Computed values

1. Σ75 52.2° asymmetric (3 -4 0)/(2 -11 10) GB in fcc Cu with segregated S, lowest-energy configuration found, 2.09 solute atoms/nm²: DFT-PBEsol (remark: not checked against measurements; the solute changed the boundary's structure) E_seg relative to the most stable site in bulk Cu, averaged per solute atom (negative if bound) -1.04 eV
2. Al diffusion along the coincidence interface of Cu(111) with N-terminated WC-type TaN(0001), matched at 4:3 surface cells, rotated by 30°, TaN strained by -0.6% and -0.6%: DFT-r2SCAN (remark: this method missed its lab check; an idealized interface) E_seg relative to the most stable bulk Cu site (negative = bound) -0.68 eV